Calculated properties

rev-vdW-DF2 run on AuBe5-type ZrNi5 in F-43m finished: P-wave velocity = 6.03 km/s, transverse sound velocity = 3.22 km/s, Θ_D = 464 K; vs expt.: Debye temperature = 485 K (AuBe5 type)
rVV10 run on rock-salt rubidium iodide in Fm-3m finished: theoretical smallest direct gap = 3.49 eV; vs expt.: band gap = 6.1 eV (rocksalt)